Calculated properties

When aqueous [Hf(C6H4NO2)(OH)3(H2O)2] (capped octahedral, singlet, ligand bound by 1 carboxyl O and 1 ring N; ligand, in any protonation state: picolinate) is calculated with B3LYP-D4/C-PCM with no outer waters, the bond length from Hf to the ligand's carboxyl O is 2.205 Å, the bond length from Hf to the ligand's ring N is 2.422 Å, the shortest bond length from Hf to hydroxide is 2.036 Å, the longest bond length from Hf to hydroxide is 2.045 Å, the shortest bond length from Hf to water is 2.356 Å and the longest bond length from Hf to water is 2.368 Å.